DFT (LDA) predicts that antipolar orthorhombic (Pbca) HfO2 with Sc on 12.5% of the cation sites and Nb on 12.5% of the cation sites (stress-free, one quasi-random Hf24Sc4Nb4O64 cell) (remark: not checked against measurements) has an energy relative to the polar o-phase (Pca2_1) of -17.5 meV per formula unit.

DFT (LDA) predicts that t-phase (P42/nmc) ZrO2 with Gd and Ga dopants on 3.12% and 3.12% of the cation sites and compensating vacancies on 1.56% of the O sublattice (cell and ions relaxed to zero stress, single Zr30GdGaO63 SQS cell) (remark: the same calculation in r2SCAN+rVV10 missed its lab check) has an energy relative to the polar o-phase (Pca2_1) of -23.3 meV per formula unit.

DFT-r2SCAN predicts that monoclinic (P21/c) HfO2 with Y on 3.12% of the cation sites, Sc on 3.12% of the cation sites and compensating vacancies on 1.56% of the O sites (stress-free, one quasi-random Hf30YScO63 cell) (remark: not checked against measurements) has an energy relative to the polar o-phase (Pca2_1) of -56.6 meV per formula unit.

r²SCAN+rVV10 gives defective monoclinic Hf0.75Zr0.25O2 (P21/c) containing non-charge-compensated O vacancies, 4.69% of O sites (cell and ions relaxed to zero stress, single Hf24Zr8O61 SQS cell) (remark: not checked against measurements) an energy relative to the polar o-phase (Pca2_1) of -30.9 meV per formula unit.

DFT (LDA) predicts that defective monoclinic Hf0.75Zr0.25O2 (P21/c) containing non-charge-compensated O vacancies, 1.56% of O sites (cell and ions relaxed to zero stress, single Hf24Zr8O63 SQS cell) (remark: not checked against measurements) has an energy relative to the polar o-phase (Pca2_1) of -40.3 meV per formula unit.

HSE06 on r²SCAN+rVV10 geometries predicts that antipolar Hf0.5Zr0.5O2 (orthorhombic, Pbca, No. 61) with cation-site occupancies of 6.25% Gd and 6.25% Ga and a compensating O-site vacancy fraction of 3.12% (cell and ions relaxed to zero stress, single Hf14Zr14Gd2Ga2O62 SQS cell) (remark: not checked against measurements) has an energy relative to the polar o-phase (Pca2_1) of 5.0 meV per formula unit.

DFT-r2SCAN gives HfO2, non-polar orthorhombic phase (Pbcn), Mo on 12.5% and compensating vacancies on 6.25% of cation sites (cell and ions relaxed to zero stress, single Hf26Mo4O64 SQS cell) (remark: not checked against measurements) an energy relative to the polar o-phase (Pca2_1) of -24.4 meV per formula unit.

DFT-r2SCAN predicts that t-phase (P42/nmc) HfO2 with Al and Gd dopants on 3.12% and 3.12% of the cation sites and compensating vacancies on 1.56% of the O sublattice (cell and ions relaxed to zero stress, single Hf30AlGdO63 SQS cell) (remark: the same calculation in r2SCAN+rVV10 missed its lab check; the tetragonal cell is distorted, and is tetragonal only on average) has an energy relative to the polar o-phase (Pca2_1) of 18.8 meV per formula unit.

HSE06 on r²SCAN+rVV10 geometries gives antipolar orthorhombic Pbca Hf0.5Zr0.5O2 with an ytterbium cation fraction of 12.5% and a compensating oxygen-vacancy concentration of 3.12% of O sites (cell and ions relaxed to zero stress, single Hf14Zr14Yb4O62 SQS cell) (remark: not checked against measurements) an energy relative to the polar o-phase (Pca2_1) of 0.4 meV per formula unit.

DFT (LDA) gives tetragonal (P42/nmc) HfO2 with Ti on 18.8% of the cation sites (stress-free, one quasi-random Hf26Ti6O64 cell) (remark: the same calculation in r2SCAN+rVV10 missed its lab check; the tetragonal cell is distorted, and is tetragonal only on average) an energy relative to the polar o-phase (Pca2_1) of 35.3 meV per formula unit.

HSE06 on r²SCAN+rVV10 geometries gives tetragonal (P42/nmc) ZrO2 with La on 6.25% of the cation sites, compensating vacancies on 1.56% of the O sites and uncompensated vacancies on 1.56% of the O sites (stress-free, one quasi-random Zr30La2O62 cell) (remark: the same calculation in r2SCAN+rVV10 missed its lab check) an energy relative to the polar o-phase (Pca2_1) of -6.0 meV per formula unit.

DFT (LDA) predicts that monoclinic (P21/c) Hf0.5Zr0.5O2 with Co on 3.12% of the cation sites and compensating vacancies on 1.56% of the O sites (stress-free, one quasi-random Zr16Hf15CoO63 cell) (remark: not checked against measurements) has an energy relative to the polar o-phase (Pca2_1) of -44.4 meV per formula unit.

r²SCAN+rVV10 predicts that antipolar orthorhombic (Pbca) ZrO2 with La on 12.5% of the cation sites and compensating vacancies on 3.12% of the O sites, with the dopants filling adjacent cation planes in turn, normal to the polar phase's b axis (stress-free, Zr28La4O62 cell) (remark: not checked against measurements) has an energy relative to the polar o-phase (Pca2_1) of -7.8 meV per formula unit.

HSE06 on r²SCAN+rVV10 geometries predicts that nonpolar orthorhombic Pbcn HfO2 co-doped with 6.25% La on the cation sublattice and 3.12% F on the anion sublattice (cell and ions relaxed to zero stress, single Hf30La2O62F2 SQS cell) (remark: not checked against measurements) has an energy relative to the polar o-phase (Pca2_1) of -7.8 meV per formula unit.

DFT-PBEsol gives m-ZrO2 (P21/c) with Ge on 6.25% of cation sites, arranged so the dopants fill neighbouring cation planes in turn, the planes normal to the polar phase's b axis (variable-cell relaxation to zero stress, Zr30Ge2O64 supercell) (remark: not checked against measurements) an energy relative to the polar o-phase (Pca2_1) of -45.4 meV per formula unit.

HSE06 on r²SCAN+rVV10 geometries gives t-phase (P42/nmc) Hf0.5Zr0.5O2 with Y and Ge dopants on 6.25% and 3.12% of the cation sites and compensating vacancies on 1.56% of the O sublattice (cell and ions relaxed to zero stress, single Zr15Hf14Y2GeO63 SQS cell) (remark: the same calculation in r2SCAN+rVV10 missed its lab check) an energy relative to the polar o-phase (Pca2_1) of -5.4 meV per formula unit.

r²SCAN+rVV10 gives the monoclinic P21/c phase of HfO2 with 12.5% of its cations replaced by cerium atoms grouped on neighbouring sites (variable-cell relaxation to zero stress, Hf28Ce4O64 supercell) (remark: not checked against measurements) an energy relative to the polar o-phase (Pca2_1) of -13.5 meV per formula unit.

r²SCAN+rVV10 predicts that Gd-Nb co-doped m-HfO2 (P21/c), 6.25 cat% Gd and 6.25 cat% Nb (cell and ions relaxed to zero stress, single Hf28Gd2Nb2O64 SQS cell) (remark: not checked against measurements) has an energy relative to the polar o-phase (Pca2_1) of -33.0 meV per formula unit.

HSE06 on r²SCAN+rVV10 geometries gives (Al, Ta)-codoped t-ZrO2 (P42/nmc) with dopants on 12.5% and 12.5% of cation sites, respectively (cell and ions relaxed to zero stress, single Zr24Al4Ta4O64 SQS cell) (remark: the same calculation in r2SCAN+rVV10 missed its lab check; the tetragonal cell is distorted, and is tetragonal only on average) an energy relative to the polar o-phase (Pca2_1) of -17.8 meV per formula unit.

HSE06 on r²SCAN+rVV10 geometries gives antipolar orthorhombic Pbca ZrO2 with a neodymium cation fraction of 6.25% and a compensating oxygen-vacancy concentration of 1.56% of O sites (cell and ions relaxed to zero stress, single Zr30Nd2O63 SQS cell) (remark: not checked against measurements) an energy relative to the polar o-phase (Pca2_1) of -1.2 meV per formula unit.

HSE06 on r²SCAN+rVV10 geometries predicts that (Ga, F)-codoped Hf0.5Zr0.5O2 in the antipolar Pbca structure (6.25% cation and 3.12% anion substitution, respectively) (cell and ions relaxed to zero stress, single Hf15Zr15Ga2O62F2 SQS cell) (remark: not checked against measurements) has an energy relative to the polar o-phase (Pca2_1) of 6.8 meV per formula unit.

DFT-PBEsol predicts that antipolar orthorhombic Pbca ZrO2 with an ytterbium cation fraction of 6.25% and a compensating oxygen-vacancy concentration of 1.56% of O sites (cell and ions relaxed to zero stress, single Zr30Yb2O63 SQS cell) (remark: not checked against measurements) has an energy relative to the polar o-phase (Pca2_1) of -7.3 meV per formula unit.

DFT-PBEsol predicts that tetragonal P42/nmc HfO2 with Mg substituting 6.25% of the cation sites and charge-compensating vacancies on 3.12% of the O sites (cell and ions relaxed to zero stress, single Hf30Mg2O62 SQS cell) (remark: the same calculation in r2SCAN+rVV10 missed its lab check; the tetragonal cell is distorted, and is tetragonal only on average) has an energy relative to the polar o-phase (Pca2_1) of 11.9 meV per formula unit.

DFT-r2SCAN gives B-doped monoclinic HfO2 (P21/c) with B on 6.25% of cation sites and charge-compensating vacancies on 1.56% of O sites (cell and ions relaxed to zero stress, single Hf30B2O63 SQS cell) (remark: not checked against measurements) an energy relative to the polar o-phase (Pca2_1) of -60.0 meV per formula unit.

DFT (LDA) gives Ce-doped tetragonal Hf0.5Zr0.5O2 (P42/nmc) with 9.38% of the cation sites substituted (cell and ions relaxed to zero stress, single Zr15Hf14Ce3O64 SQS cell) (remark: the same calculation in r2SCAN+rVV10 missed its lab check) an energy relative to the polar o-phase (Pca2_1) of 11.0 meV per formula unit.

r²SCAN+rVV10 predicts that monoclinic (P21/c) ZrO2 with Gd on 12.5% of the cation sites and Ta on 12.5% of the cation sites (stress-free, one quasi-random Zr24Gd4Ta4O64 cell) (remark: not checked against measurements) has an energy relative to the polar o-phase (Pca2_1) of -12.2 meV per formula unit.

r²SCAN+rVV10 predicts that tetragonal P42/nmc HfO2 with Sc substituting 6.25% of the cation sites and charge-compensating vacancies on 1.56% of the O sites (cell and ions relaxed to zero stress, single Hf30Sc2O63 SQS cell) (remark: this method missed its lab check) has an energy relative to the polar o-phase (Pca2_1) of 56.8 meV per formula unit.

DFT-PBEsol gives In-Ta co-doped m-Hf0.5Zr0.5O2 (P21/c), 12.5 cat% In and 12.5 cat% Ta (cell and ions relaxed to zero stress, single Hf12Zr12In4Ta4O64 SQS cell) (remark: not checked against measurements) an energy relative to the polar o-phase (Pca2_1) of -44.4 meV per formula unit.

DFT-r2SCAN gives t-phase (P42/nmc) ZrO2 with Al and Sc dopants on 3.12% and 3.12% of the cation sites and compensating vacancies on 1.56% of the O sublattice (cell and ions relaxed to zero stress, single Zr30AlScO63 SQS cell) (remark: the same calculation in r2SCAN+rVV10 missed its lab check) an energy relative to the polar o-phase (Pca2_1) of 5.8 meV per formula unit.

DFT (LDA) predicts that Sn-doped tetragonal HfO2 (P42/nmc) with 12.5% of the cation sites substituted (cell and ions relaxed to zero stress, single Hf28Sn4O64 SQS cell) (remark: the same calculation in r2SCAN+rVV10 missed its lab check; the tetragonal cell is distorted, and is tetragonal only on average) has an energy relative to the polar o-phase (Pca2_1) of 57.3 meV per formula unit.

DFT-r2SCAN gives tetragonal P42/nmc ZrO2 with Co substituting 6.25% of the cation sites and charge-compensating vacancies on 3.12% of the O sites (cell and ions relaxed to zero stress, single Zr30Co2O62 SQS cell) (remark: the same calculation in r2SCAN+rVV10 missed its lab check) an energy relative to the polar o-phase (Pca2_1) of -10.9 meV per formula unit.

DFT (LDA) gives monoclinic HfO2 (P21/c) alloyed with Te at 6.25% of the metal sites (cell and ions relaxed to zero stress, single Hf30Te2O64 SQS cell) (remark: not checked against measurements) an energy relative to the polar o-phase (Pca2_1) of -50.1 meV per formula unit.